Mg2SeTe (space group P3m1) ((0001) in-plane biaxial strain of -0.5%) was studied in r2SCAN, where its strain energy per atom equals 0.355 meV per atom and its average in-plane stress (tensile positive) equals -0.378 GPa. Within EAM (force field), L12 Pt3Ag (+2% [110] uniaxial strain) is found to have a strain energy per atom of 3.178 meV per atom and a uniaxial stress (+ tensile, − compressive) of 3.189 GPa. Within PET-OMAD-S+D3(BJ) (machine-learned potential), PbBrI (space group R-3m) (+2% biaxial strain in the (0001) plane, other dimensions held) is found to have a strain energy per atom of 3.358 meV per atom and an average in-plane stress (tensile positive) of 0.730 GPa. Within BEEF-vdW, orthorhombic LaGaO3 (space group Pnma) (+1.2% shear strain between [100] and [010]) is found to have a strain energy per atom of 0.536 meV per atom and a stress in shear of 1.153 GPa. Within optB86b-vdW, Al3BP3As (space group Pmm2) (-0.75% biaxial strain in the (001) plane) is found to have a strain energy per atom of 1.017 meV per atom and an average in-plane stress (tensile positive) of -1.152 GPa. B1 HfC ((111) in-plane biaxial strain of +3%) was studied in PET-OMAD-S (machine-learned potential), where its strain energy per atom equals 30.28 meV per atom and its average in-plane stress (tensile positive) equals 13.47 GPa. RbHgScF6 (space group P312) (+1.2% uniaxial strain along [11-20]) was studied in PET-OMat-S+D3(BJ) (machine-learned potential), where its strain energy per atom equals 0.201 meV per atom and its uniaxial stress (+ tensile, − compressive) equals 0.307 GPa. GaAlPSb (space group Pmm2) ((010) in-plane biaxial strain of +2%) was studied in PBEsol, where its strain energy per atom equals 7.888 meV per atom and its average in-plane stress (tensile positive) equals 2.606 GPa. rock-salt MgSe (space group Fm-3m) ((110) in-plane biaxial strain of +1.5%) was studied in PET-OMAD-S+D3(BJ) (machine-learned potential), where its strain energy per atom equals 3.899 meV per atom and its average in-plane stress (tensile positive) equals 2.086 GPa. Within r²SCAN+D4, BaSrCu2S2F2 (space group P4mm) (+1.2% shear strain between [110] and [001]) is found to have a strain energy per atom of 0.328 meV per atom and a stress in shear of 0.496 GPa. Au2BrI (space group P-421m) (+0.5% uniaxial strain along [110]) was studied in rVV10, where its strain energy per atom equals 0.043 meV per atom and its uniaxial stress (+ tensile, − compressive) equals 0.089 GPa. Within SevenNet-l3i5+D3(BJ) (machine-learned potential), cinnabar (HgS) (space group P3221) (shear strain of +2.25% between the [0001] and [1-100] directions) is found to have a strain energy per atom of 0.765 meV per atom and a stress in shear of 0.455 GPa. Within PBEsol, RbAg2AuS2 (space group C2/m) (+1.6% biaxial strain in the (010) plane) is found to have a strain energy per atom of 0.956 meV per atom and an average in-plane stress (tensile positive) of 0.344 GPa. CdZn3Se3Te (space group Pmm2) (-1.2% [010] uniaxial strain) was studied in Stillinger-Weber (force field), where its strain energy per atom equals 1.067 meV per atom and its uniaxial stress (+ tensile, − compressive) equals -1.129 GPa. BaCu4As2 (space group Cmmm) ((100) in-plane biaxial strain of -1.2%) was studied in PBEsol (remark: doubtful), where its strain energy per atom equals 2.249 meV per atom. Within MACE-MPA-0 (machine-learned potential), Sn3Ge5 (space group Cm) ((001) in-plane biaxial strain of +2%) is found to have a strain energy per atom of 5.585 meV per atom and an average in-plane stress (tensile positive) of 1.575 GPa. Within PBEsol+D3(BJ), MgCdO2 (space group R-3m) ((0001) in-plane biaxial strain of +2.4%, no out-of-plane cell relaxation) is found to have a strain energy per atom of 12.84 meV per atom and an average in-plane stress (tensile positive) of 7.767 GPa. MgCd3S3Se (space group P3m1) ((0001) in-plane biaxial strain of -2.4%) was studied in PET-MAD-S 1.6 (machine-learned potential), where its strain energy per atom equals 8.298 meV per atom and its average in-plane stress (tensile positive) equals -2.187 GPa. Within vdW-DF3-opt1, YScIn2N4 (space group P4mm) ((001) in-plane biaxial strain of +2%, no out-of-plane cell relaxation) is found to have a strain energy per atom of 11.26 meV per atom and an average in-plane stress (tensile positive) of 6.955 GPa. Within SOGGA, Sn3As2SeS5 (space group P1) (+1% biaxial strain in the (010) plane) is found to have a strain energy per atom of 0.556 meV per atom and an average in-plane stress (tensile positive) of 0.379 GPa. Bi4As2Se3 (space group P-3m1) (-1% [1-100] uniaxial strain) was studied in SevenNet-l3i5+D3(BJ) (machine-learned potential), where its strain energy per atom equals 0.383 meV per atom and its uniaxial stress (+ tensile, − compressive) equals -0.450 GPa. Within OFR2, KGeO6I (space group P312) (+2.4% [1-100] uniaxial strain) is found to have a strain energy per atom of 3.377 meV per atom and a uniaxial stress (+ tensile, − compressive) of 3.397 GPa. MgAg2SnSe4 (space group I-42m) ((100) in-plane biaxial strain of +1%) was studied in rMS-RPBEl, where its strain energy per atom equals 0.652 meV per atom and its average in-plane stress (tensile positive) equals 0.376 GPa. Within PBEsol, SiGeO4 (space group Cc) (+1.6% biaxial strain in the (001) plane, other dimensions held) is found to have a strain energy per atom of 1.643 meV per atom and an average in-plane stress (tensile positive) of 1.037 GPa. Ti3InN (space group Pm-3m) (+4.5% [001] uniaxial strain) was studied in SG4 (remark: doubtful), where its strain energy per atom equals 3.471 meV per atom. WSTe (space group R3m) ((0001) in-plane biaxial strain of +2%) was studied in SevenNet-0+D3(BJ) (machine-learned potential), where its strain energy per atom equals 7.470 meV per atom and its average in-plane stress (tensile positive) equals 2.891 GPa. beta-BeO ((110) in-plane biaxial strain of +3%) was studied in r2SCAN, where its strain energy per atom equals 19.09 meV per atom and its average in-plane stress (tensile positive) equals 13.75 GPa. Within PET-OMAD-S+D3(BJ) (machine-learned potential), chalcopyrite MgSiAs2 ((100) in-plane biaxial strain of -0.8%) is found to have a strain energy per atom of 0.662 meV per atom and an average in-plane stress (tensile positive) of -0.627 GPa. BAl4As4Sb (space group I-4m2) (shear strain of +1.5% between the [100] and [001] directions) was studied in LDA, where its strain energy per atom equals 0.799 meV per atom and its stress in shear equals 0.794 GPa. Bi2STeCl2 (space group P3m1) (+2% uniaxial strain along [0001]) was studied in r²SCAN+D3(BJ), where its strain energy per atom equals 0.666 meV per atom and its uniaxial stress (+ tensile, − compressive) equals 0.341 GPa. Zr2PtS6 (space group P-3m1) (+1% [1-100] uniaxial strain) was studied in LDA, where its strain energy per atom equals 0.922 meV per atom and its uniaxial stress (+ tensile, − compressive) equals 1.486 GPa. hcp Au (-0.5% [11-20] uniaxial strain) was studied in EAM (force field), where its strain energy per atom equals 0.123 meV per atom and its uniaxial stress (+ tensile, − compressive) equals -0.459 GPa.